## trimethylaluminium on clean Al(111), molecular adsorbate, areal density 0.91 nm⁻²
vdW-DF2 results
remark: the same calculation in r2SCAN+rVV10 missed its lab check; counts from the monomer, though the vapour can be largely dimers
binding energy to the surface (negative if bound): -0.46 eV

## RuF3 adsorbed on Al-terminated RuAl(100) precovered with 5.6 CH3 per nm², 1.07 nm² cell
rev-vdW-DF2 results
remark: this method missed its lab check on clean surfaces; the layer rearranges into a higher form than its reference, and a lower one may exist
ΔE_ads (negative for stable adsorption): -6.97 eV

## SiH3(NiPr2) adsorbed on β-Si3N4(0001) with 6.0 NH2 and 6.0 NH per nm², coverage 0.67 per nm², intact
r2SCAN+rVV10 results
remark: not checked against measurements
binding energy to the surface (negative if bound): -0.54 eV

## HCOOH adsorbed on the bare a-InGaZnO4 surface (a = amorphous), molecular adsorbate, areal density 0.86 nm⁻²
HSE06-D3//r2SCAN+rVV10 results
remark: not checked against measurements; one small patch, and a learned potential made the glass; at best metastable, as a reacted form is lower in r2SCAN+rVV10
binding energy to the surface (negative if bound): -1.42 eV

## acetic acid adsorbed on AlN(0001), with NH2 on three in four of the top Al atoms and NH3 on the rest, molecular adsorbate, areal density 1.00 nm⁻²
RPBE-D3//r2SCAN+rVV10 results
remark: not checked against measurements; the slab has an unscreened polarization field; at best metastable, as a reacted form is lower in r2SCAN+rVV10
binding energy to the surface (negative if bound): -0.57 eV

## CF3 adsorbed on hydroxylated α-Al2O3(0001), with 15.3 bridging OH per nm², coverage 0.73 per nm², intact
ωB97M-V//r2SCAN+rVV10 results
remark: not checked against measurements
binding energy to the surface (negative if bound): -0.28 eV

## Sn(NMe2)4 adsorbed on chlorinated monoclinic HfO2(-111), with 2.3 terminal Cl and 6.9 bridging Cl per nm², coverage 0.76 per nm², intact
HSE06-D3//r2SCAN+rVV10 results
remark: not checked against measurements
binding energy to the surface (negative if bound): -0.87 eV

## MoO2Cl2 adsorbed on Mo(321) precovered with 10.8 H per nm², 1.11 nm² cell
rev-vdW-DF2 results
remark: this method missed its lab check on clean surfaces; a pose with a barely broken bond is lower; an adsorbed state may be short-lived; it may split as it lands
ΔE_ads (negative for stable adsorption): -4.51 eV
change in E_ads with respect to the pristine surface (positive = less strongly bound): 1.65 eV

## acetylacetone (enol) adsorbed on hydroxylated anatase TiO2(001), with 4.7 terminal OH per nm², molecular adsorbate, areal density 0.78 nm⁻²
RPA+rSE@PBEsol//r2SCAN+rVV10 results
remark: not checked against measurements; the real surface's reconstruction is left out
binding energy to the surface (negative if bound): -1.12 eV

## NiCp2 adsorbed on bare W(110), molecular adsorbate, areal density 0.88 nm⁻²
vdW-DF2 results
remark: the same calculation in r2SCAN+rVV10 missed its lab check; partly dissociated, with a bond stretched by over 18%
binding energy to the surface (negative if bound): -2.94 eV

## GeH4 on Ir(111) precovered with 0.25 ML O in fcc sites, (2×2) cell, molecular adsorbate, areal density 0.98 nm⁻²
vdW-DF2 results
remark: not checked against measurements; at best metastable, as a reacted form is lower in r2SCAN+rVV10
binding energy to the surface (negative if bound): -0.22 eV

## Si2Cl6 on the Si(100)-(2×1):F surface, one F on every dimer atom, molecular adsorbate, areal density 0.85 nm⁻²
HSE06-D3//r2SCAN+rVV10 results
remark: not checked against measurements
binding energy to the surface (negative if bound): -0.57 eV

## Al(Me-amd)I2* on mixed Al/Sc-terminated Al3Sc(111), Me-amd: N,N'-dimethylacetamidinate
RPBE//rev-vdW-DF2 results
remark: the same calculation in rev-vdW-DF2 missed its lab check; an adsorbate has partly split; some starts fell apart, so it may be short-lived
ΔE_ads (negative for stable adsorption): -0.31 eV
ΔE_form, energy zero set by solid Al and CH4, NH3, HI and H2 gases: 1.90 eV

## H2O/O-terminated TiN(111), O filling the next N layer, one in three O bearing H, molecular adsorbate, areal density 1.08 nm⁻²
r2SCAN+rVV10 results
remark: not checked against measurements; an idealized termination
binding energy to the surface (negative if bound): -0.66 eV

## C2H6* on Si-terminated C54-TiSi2(111)
optB88-vdW//rev-vdW-DF2 results
remark: the same calculation in rev-vdW-DF2 missed its lab check
ΔE_ads (negative for stable adsorption): -0.27 eV
E_f (vs. CH4(g), H2(g)): 0.44 eV

## SiH3(NiPr2) precursor or reactant on an unpassivated cubic TaN (100) surface, distorted, molecular adsorbate, areal density 0.65 nm⁻²
vdW-DF2 results
remark: the same calculation in r2SCAN+rVV10 missed its lab check; the clean slab has a lower form in this method; the thin slab distorts; the surface is metastable, as it has a lower form; at best metastable, as a reacted form is lower in r2SCAN+rVV10
binding energy to the surface (negative if bound): -0.81 eV

## hexafluorobutadiene adsorbed on bare InP(110), molecular adsorbate, areal density 0.68 nm⁻²
r2SCAN+rVV10 results
remark: this method missed its lab check
binding energy to the surface (negative if bound): -1.26 eV

## atomic O adsorbed on α-cristobalite SiO2(101) with 4.9 Si-CH3 per nm², coverage 0.61 per nm²
HSE06-D3//r2SCAN+rVV10 results
remark: not checked against measurements; at best metastable, as a reacted form is lower in r2SCAN+rVV10
binding energy to the surface (negative if bound): -0.08 eV
E_ads (vs. ½ O2): 2.64 eV

## AlMe2Cl adsorbed on diamond(100)-(2×1), with one H on each dimer atom, molecular adsorbate, areal density 0.99 nm⁻²
rev-vdW-DF2//r2SCAN+rVV10 results
remark: not checked against measurements; counts from the monomer, though the vapour can be largely dimers
binding energy to the surface (negative if bound): -0.40 eV

## Si3H8 adsorbed on the Si-precovered (2.6 nm⁻²), Ni/Si-terminated (111) surface of NiSi, in-plane cell area 1.16 nm²
optB88-vdW//rev-vdW-DF2 results
remark: the same calculation in rev-vdW-DF2 missed its lab check on clean surfaces
ΔE_ads (negative for stable adsorption): -0.64 eV

## cyclo[C(CH2CH3)CH2CH2CH2CH]* on Si-terminated NiSi2(111)
RPBE//rev-vdW-DF2 results
remark: the same calculation in rev-vdW-DF2 missed its lab check
ΔE_ads (negative for stable adsorption): 0.23 eV
E_f (vs. CH4(g), H2(g)): 7.03 eV

## N2H4 adsorbed on Ru(10-11)
r2SCAN+rVV10//rev-vdW-DF2 results
remark: the same calculation in rev-vdW-DF2 missed its lab check
ΔE_ads (negative for stable adsorption): -2.01 eV
E_f (vs. NH3(g), H2(g)): 0.04 eV

## SiF4 adsorbed on 4H-SiC(0001) with monolayer OH termination of the top Si atoms, molecular adsorbate, areal density 1.02 nm⁻²
rev-vdW-DF2//r2SCAN+rVV10 results
remark: not checked against measurements; an idealized termination
binding energy to the surface (negative if bound): -0.23 eV

## RhH(PF3)4 adsorbed on the Rh(111) surface precovered with 5.1 × 10^14 P atoms/cm², in-plane cell area 1.57 nm²
rev-vdW-DF2 results
remark: this method missed its lab check on clean surfaces
ΔE_ads (negative for stable adsorption): -0.55 eV

## AlMe2(OiPr) adsorbed on bare NiAl(110), molecular adsorbate, areal density 1.08 nm⁻²
vdW-DF2 results
remark: the same calculation in r2SCAN+rVV10 missed its lab check; counts from the monomer, though the vapour can be largely dimers
binding energy to the surface (negative if bound): -1.36 eV

## SiMe4 adsorbed on hydroxylated hexagonal La2O3(0001), with 10.0 OH per nm², coverage 0.83 per nm², intact
r2SCAN+rVV10 results
remark: not checked against measurements; one of several forms of this termination; the surface is metastable, as it has a lower form
binding energy to the surface (negative if bound): -0.52 eV

## RuCp2 adsorbed on bare Ti(0001), molecular adsorbate, areal density 0.84 nm⁻²
r2SCAN+rVV10 results
remark: this method missed its lab check; partly dissociated, with a bond stretched by over 18%; may include a change of the slab's magnetic state; the slab's magnetism is unchecked; the slab's magnetism is probably much exaggerated; at best metastable, as a reacted form is lower in r2SCAN+rVV10
binding energy to the surface (negative if bound): -3.97 eV

## SiCl4/Si0.5Ge0.5(100) adsorption system, clean p(2×2) substrate with buckled dimers, molecular adsorbate, areal density 0.82 nm⁻²
r2SCAN+rVV10 results
remark: this method missed its lab check; one random arrangement of the alloy; at best metastable, as a reacted form is lower in r2SCAN+rVV10
binding energy to the surface (negative if bound): -0.45 eV

## SiMe3(NMe2) adsorbed on bare monoclinic ZrO2(-111), molecular adsorbate, areal density 0.75 nm⁻²
rev-vdW-DF2//r2SCAN+rVV10 results
remark: not checked against measurements
binding energy to the surface (negative if bound): -1.12 eV

## Si2H6 adsorbate on a substrate-free MoS2 monolayer, molecular adsorbate, areal density 0.72 nm⁻²
RPBE-D3//r2SCAN+rVV10 results
remark: not checked against measurements
binding energy to the surface (negative if bound): -0.35 eV

## H2 adsorbed on hydroxylated wurtzite ZnO(10-10), with 3.0 terminal OH, 3.0 bridging OH and 3.0 H2O per nm², coverage 0.75 per nm², intact
HSE06-D3//r2SCAN+rVV10 results
remark: not checked against measurements
binding energy to the surface (negative if bound): -0.10 eV

## CH3CH2CH2CH3 adsorbed on the (110) facet of Al3Ti with Al as the terminating layer
optB88-vdW//rev-vdW-DF2 results
remark: the same calculation in rev-vdW-DF2 missed its lab check
ΔE_ads (negative for stable adsorption): -0.43 eV
E_f (vs. CH4(g), H2(g)): 1.53 eV